{"formula": "α-cristobalite SiO2(101) with 4.9 single silanols per nm²", "case": "reaction Al-O-H* + Zr(NMe2)4 → Al-O-Zr(NMe2)3* + HNMe2 (next cycle's ligand exchange; following O-H* + AlMe3 → O-AlMe2* + CH4 and then O-AlMe2* + H2O → O-AlMe(OH)* + CH4 and then O-AlMe(OH)* + H2O → O-Al(OH)2* + CH4; the grafted Al is bonded to one O and one OH of the surface), 1.63 nm² cell", "xc": "HSE06-D3(BJ)//r2SCAN+rVV10 with a ωB97M-V cluster correction", "remark": "r2SCAN+rVV10 missed its lab check on barriers; a lower path may exist; other bonds change too; the starting surface has a lower form", "activation barrier (from the adsorbed state) [eV]": 0.65, "transition-state energy (relative to the separated reactants) [eV]": -1.73, "reverse barrier (from the adsorbed products) [eV]": 1.39, "overall barrier (largest rise from any state to a later one, desorption included) [eV]": 1.86}